DFT (r2SCAN) predicts that the (001) face of Zr6Zn5Ga [Immm, orthorhombic] (outermost layer Zr2ZnGa, subsurface Zr2Zn2) has an electron work function of 4.31 eV.

DFT (r2SCAN) gives the (001) face of YIrSi3 [I4mm, tetragonal] (outermost layer half a layer of Y, subsurface Ir) an electron work function of 3.00 eV.

DFT (r2SCAN) gives the (001) face of La2Mg4IrPd [Amm2, orthorhombic] (outermost layer La, subsurface 2 Mg and Pd) an electron work function of 2.72 eV.

DFT (r2SCAN) predicts that the (010) face of scandium digermanide (ScGe2) [Cmcm, orthorhombic] (outermost layer Sc, subsurface Ge) has an electron work function of 2.76 eV.

DFT (r2SCAN) gives the (001) face of MgIr4ZnGa2 [P4/mmm, tetragonal] (outermost layer 2 Ir, subsurface ZnGa) an electron work function of 4.80 eV.

DFT (r2SCAN) gives the (0001) surface of WCoP2 [P63/mmc] (ending in Co over P) an electron work function of 4.42 eV.

DFT (r2SCAN) predicts that the (001) face of ordered MnGa0.25Al0.75 [Pmmm, orthorhombic] (outermost layer MnAl, subsurface MnAl and MnAl) has an electron work function of 4.56 eV.

DFT (r2SCAN) gives the (110) surface of antiperovskite Mn3IrN [Pm-3m] (ending in half a plane of Mn over MnIrN) an electron work function of 3.83 eV.

DFT (r2SCAN) gives the (100) face of Er2Pd2In [P4/mbm, tetragonal] (outermost layer half a layer of In, subsurface Pd) an electron work function of 3.96 eV.

DFT (r2SCAN) gives the (211) face of Fe5Si3 [Im-3m, cubic] (outermost layer half a layer of Fe2Si2, subsurface Fe3Si) an electron work function of 4.71 eV.

DFT (r2SCAN) predicts that the (110) face of SrAu4Cd2 [I4/mmm, tetragonal] (outermost layer SrAu2, subsurface Au) has an electron work function of 3.44 eV.

DFT (r2SCAN) predicts that the (10-11) surface of KCu4As2 [R-3m] (ending in half a plane of As over Cu) has an electron work function of 3.51 eV.

DFT (r2SCAN) predicts that the (110) face of L21 Ir2MnGa (outermost layer Ir2MnGa, subsurface Ir2MnGa) has an electron work function of 4.92 eV.

DFT (r2SCAN) gives the (111) face of MnCo [Pm-3m, cubic] (outermost layer Mn, subsurface Co) an electron work function of 3.70 eV.

DFT (r2SCAN) gives the (10-10) surface of ScZrNi4Al2 [P-6m2] (ending in half a plane of Al over ScNi2) an electron work function of 3.88 eV.

DFT (r2SCAN) predicts that the (001) face of Ba4Ag3Ga [Pmm2, orthorhombic] (outermost layer Ba, subsurface Ag) has an electron work function of 2.20 eV.